First-principles data

Task: estimate the r2SCAN result for the (010) surface plane of CaMn2Bi2 intermetallic [P2_1/m] (6.1 Å film) (remark: not the ground state).
Answer: calculated electronic band gap 0.00 eV

Q: What does HSE06 give for a neutral arsenic vacancy (site 5 of 5) in Ga7P2As5 [Cm] (28-atom cell)?
A: The calculated largest Eg near the Fermi energy is 0.721 eV and the calculated energy gap between occupied and unoccupied states is 0.000 eV.

Q: What does r2SCAN give for an iridium-on-cobalt substitution in Co2NiGa3 intermetallic [P4/mmm] (1 in 8)?
A: The cell length a is 2.804 angstrom, the c is 9.073 angstrom, the average bond length at the dopant site (14 nearest neighbors) is 2.686 angstrom and the relative change in volume per atom is 1.929 %.

Q: What does HSE06 give for MgPd2Sb (magnesium palladium antimonide) [Fm-3m]?
A: The density of states N(E) averaged over approximately EF ± 0.2 eV is 0.252 states/eV per atom and the ⟨vF⟩ is 10.23 10⁵ m/s.

Q: What does HSE06 give for the (11-20) surface of Ba2PtNi [R3m] (4.3 Å film)?
A: The magnetic moment is 0.28 μB/atom.

Q: What does vdW-DF-C09 give for the (110) surface plane of CaZr4Zn5 intermetallic [P4/mmm] (4.7 Å film)?
A: The density of states N(E) averaged over approximately EF ± 0.2 eV is 1.076 states/eV per atom.

Task: estimate the PBEsol result for neutral neon in an interstitial position in CaInVF6 (calcium indium vanadium fluoride) [P312] (27-atom cell).
Answer: calculated largest Eg near the Fermi energy 1.923 eV and calculated energy gap between occupied and unoccupied states 0.114 eV

Q: What does PBEsol give for the (010) surface plane of strontium zinc oxide (SrZnO2) [Pnma] (8.3 Å film)?
A: The specific surface energy is 1.44 J m⁻².

Q: What does HSE06 give for the (110) surface plane of MgScHfFe intermetallic [P4mm] (10.8 Å film)?
A: The calculated electronic band gap is 0.00 eV.

Q: What does HSE03 give for the (110) surface plane of VPd2Zn intermetallic [P4/mmm] (5.8 Å film)?
A: The electron work function is 4.50 eV.

Q: What does LDA give for a selenium-on-sulfur substitution (next to 1 In, 2 Mg and 1 Sc) in MgScInS4 (magnesium scandium indium sulfide) [Imma] (1 in 16) (remark: doubtful: it includes the strain energy of another functional's geometry)?
A: The substitution energy is 0.58 eV.

Q: What does r2SCAN give for Sc5Co2Ag intermetallic [Fmmm]?
A: The cell length a is 10.03 angstrom, the unit-cell edge length b is 10.06 angstrom and the c is 12.09 angstrom.